BaSrMg2Ta2N6 [No. 38]
functional: r2SCAN
magnetic moment: 0.00 μB per atom

Co8OsO4(SO4)7 [Pm]
functional: r2SCAN+U
formation energy: -1.49 eV per atom